r²SCAN predicts that the Mo4W3Ta(010) surface [No. 71] (8.9 Å thin film) has a surface energy of 3.19 J/m². LDA predicts that the vacancy-ordered double perovskite cesium tellurium bromide(111) surface [No. 225] (12.6 Å thin film) (remark: doubtful: it includes the strain energy of another functional's geometry) has a surface energy of 0.11 J/m². PET-OMat-S (machine-learned potential) gives the Ni3Sb(100) surface [No. 139] (9.2 Å thin film) a surface energy of 1.64 J/m². Tersoff (force field) predicts that the Si5C3(11-20) surface [No. 156] (4.8 Å thin film) has a surface energy of 1.64 J/m². HSE06 gives the (10-10) surface of Sc2TiZn6 [P6/mmm] (19.2 Å film) (remark: doubtful: it includes the strain energy of another functional's geometry) a surface energy of 1.52 J/m². SevenNet-l3i5 (machine-learned potential) gives the NiIr2O6(001) surface [No. 136] (9.2 Å thin film) a surface energy of 1.50 J/m². GGA-PBEsol predicts that the Zn3Mg4(0001) surface [No. 176] (9.2 Å thin film) has a surface energy of 0.69 J/m². PET-OMAD-S (machine-learned potential) gives the Mo2V7(100) surface [No. 12] (4.5 Å thin film) a surface energy of 2.92 J/m². r²SCAN gives the Ni2BaGe(10-10) surface [No. 194] (3.6 Å thin film) a surface energy of 1.37 J/m². WC predicts that the Ag3Au2(010) surface [No. 71] (8.2 Å thin film) (remark: doubtful: it includes the strain energy of another functional's geometry) has a surface energy of 1.14 J/m². r²SCAN predicts that the (010) surface of LaY5Bi6 [C2/m] (6.7 Å film) has a surface energy of 1.11 J/m². HSE06 gives the Ti6C2O(001) surface [No. 136] (4.6 Å thin film) (remark: doubtful: it includes the strain energy of another functional's geometry) a surface energy of 3.29 J/m². r²SCAN+D3(BJ)-ATM predicts that the (010) surface of LiCNS [Pnma] (3.6 Å film) has a surface energy of 0.18 J/m². HSE03 predicts that the (100) surface of Ag4Al3 [Immm] (6.1 Å film) (remark: doubtful: it includes the strain energy of another functional's geometry) has a surface energy of 0.97 J/m². MEAM (force field) gives the (101) surface of TiNi4Al5 [P4/mmm] (11.2 Å film) a surface energy of 2.07 J/m². GGA-PBEsol predicts that the ZnNb2Hf2(110) surface [No. 139] (9.4 Å thin film) has a surface energy of 2.04 J/m². r²SCAN gives the alpha-rubidium telluride(010) surface (11.0 Å thin film) a surface energy of 0.23 J/m². r²SCAN gives the InNiSc2(110) surface [No. 123] (6.7 Å thin film) a surface energy of 1.25 J/m². HSE06 predicts that the (11-20) surface of Ta2NbCN2 [P3m1] (4.4 Å film) (remark: doubtful: it includes the strain energy of another functional's geometry) has a surface energy of 3.29 J/m². AM05 predicts that the AlInLa(11-20) surface [No. 187] (9.5 Å thin film) (remark: doubtful: it includes the strain energy of another functional's geometry) has a surface energy of 1.12 J/m². PET-OMat-S (machine-learned potential) gives the Ni3Pd2Co2(010) surface [No. 44] (8.8 Å thin film) a surface energy of 2.14 J/m². HISS predicts that the (100) surface of Hf3Al2 [P42/mnm] (11.2 Å film) (remark: doubtful: it includes the strain energy of another functional's geometry) has a surface energy of 2.22 J/m². rev-vdW-DF2 gives the (100) surface of HfGeTe [P4/nmm] (9.6 Å film) (remark: doubtful: it includes the strain energy of another functional's geometry) a surface energy of 1.33 J/m². mBEEF gives the strontium peroxide(010) surface [No. 15] (5.7 Å thin film) (remark: doubtful: it includes the strain energy of another functional's geometry) a surface energy of 1.15 J/m². HSE06 gives the GaZr2N(11-20) surface [No. 160] (6.4 Å thin film) (remark: doubtful: it includes the strain energy of another functional's geometry) a surface energy of 1.84 J/m². GGA-PBEsol gives the GaScN2(010) surface [No. 12] (7.7 Å thin film) (remark: doubtful: the cell's symmetry or starting geometry may have kept it from a lower structure) a surface energy of 2.50 J/m². LDA gives the fcc ruthenium(110) surface (16.0 Å thin film) (remark: doubtful: it includes the strain energy of another functional's geometry) a surface energy of 3.33 J/m². optPBE-vdW gives the InZnNi4Hf2(10-10) surface [No. 164] (10.8 Å thin film) (remark: doubtful: it includes the strain energy of another functional's geometry) a surface energy of 2.15 J/m². HISS predicts that the Cu5Ag(010) surface [No. 65] (5.5 Å thin film) (remark: doubtful: it includes the strain energy of another functional's geometry) has a surface energy of 1.46 J/m². HSE06 gives the (10-10) surface of WRh3 [P63/mmc] (14.1 Å film) (remark: doubtful: it includes the strain energy of another functional's geometry) a surface energy of 2.65 J/m². GGA-PBEsol gives the theta-tantalum nitride(11-20) surface (7.3 Å thin film) a surface energy of 3.45 J/m². r²SCAN+rVV10 gives the NiSiSe(100) surface [No. 29] (8.5 Å thin film) a surface energy of 1.04 J/m².